Computed values

HSE predicts that O-site F neighboring Si-site Ge (FO–GeSi) in alpha-quartz silicon(IV) oxide (space group P3221) (most favourable atomic arrangement for each defect charge) (remark: not checked against measurements) has a change in defect formation energy at -1.5% volumetric strain under hydrostatic deformation, charge state -1, Fermi level at the VBM of 16 meV, a change in defect formation energy at +1.5% volumetric strain under hydrostatic deformation, charge state -1, Fermi level at the VBM of -14 meV, a change in defect formation energy at -2% biaxial strain in the (001) plane for charge state -1, with the Fermi level at the VBM of 51 meV, a change in defect formation energy at +2% biaxial strain in the (001) plane for charge state -1, with the Fermi level at the VBM of -42 meV, a formation energy at -1% strain under [100] uniaxial stress relative to the unstrained crystal, charge state -1, energetically most favourable orientation, Fermi level at the valence band maximum of -4 meV and a formation energy at +1% strain under [100] uniaxial stress relative to the unstrained crystal, charge state -1, energetically most favourable orientation, Fermi level at the valence band maximum of -35 meV. HSE gives S on N's site next to a vacancy of N in wurtzite AlN (space group P63mc) (in its lowest form at each charge) (remark: not checked against measurements) a change in defect formation energy at -1.5% volumetric strain under hydrostatic deformation, charge state -1, Fermi level at the VBM of 283 meV, a change in defect formation energy at +1.5% volumetric strain under hydrostatic deformation, charge state -1, Fermi level at the VBM of -288 meV, a change in defect formation energy at -2% biaxial strain in the (001) plane for charge state -1, with the Fermi level at the VBM of 551 meV, a change in defect formation energy at +2% biaxial strain in the (001) plane for charge state -1, with the Fermi level at the VBM of -706 meV, a formation energy at -1% strain under [100] uniaxial stress relative to the unstrained crystal, charge state -1, energetically most favourable orientation, Fermi level at the valence band maximum of 60 meV and a formation energy at +1% strain under [100] uniaxial stress relative to the unstrained crystal, charge state -1, energetically most favourable orientation, Fermi level at the valence band maximum of -176 meV. HSE predicts that Hf-site La neighboring Hf-site Ti (LaHf–TiHf) in hafnon (hafnium(IV) silicate) (most favourable atomic arrangement for each defect charge) (remark: not checked against measurements) has a change in defect formation energy at -1.5% volumetric strain under hydrostatic deformation, charge state -1, Fermi level at the VBM of 246 meV, a change in defect formation energy at +1.5% volumetric strain under hydrostatic deformation, charge state -1, Fermi level at the VBM of -250 meV, a change in defect formation energy at -2% biaxial strain in the (001) plane for charge state -1, with the Fermi level at the VBM of 380 meV, a change in defect formation energy at +2% biaxial strain in the (001) plane for charge state -1, with the Fermi level at the VBM of -412 meV, a formation energy at -1% strain under [100] uniaxial stress relative to the unstrained crystal, charge state -1, energetically most favourable orientation, Fermi level at the valence band maximum of 90 meV and a formation energy at +1% strain under [100] uniaxial stress relative to the unstrained crystal, charge state -1, energetically most favourable orientation, Fermi level at the valence band maximum of -96 meV. HSE predicts that antisite C on the Si sublattice neighboring C-site N (CSi–NC) in 3C-carborundum (space group F-43m) (most favourable atomic arrangement for each defect charge) (remark: not checked against measurements) has a formation energy relative to the unstrained crystal at -1.5% hydrostatic volume strain, defect charge 0 of -174 meV, a formation energy relative to the unstrained crystal at +1.5% hydrostatic volume strain, defect charge 0 of 166 meV, a ΔE_f at -2% biaxial strain in the (001) plane, lowest-energy defect orientation, q = 0 of -329 meV, a ΔE_f at +2% biaxial strain in the (001) plane, lowest-energy defect orientation, q = 0 of 275 meV, a formation energy at -1% strain under [110] uniaxial stress relative to the unstrained crystal, charge state 0, energetically most favourable orientation of -170 meV and a formation energy at +1% strain under [110] uniaxial stress relative to the unstrained crystal, charge state 0, energetically most favourable orientation of -14 meV.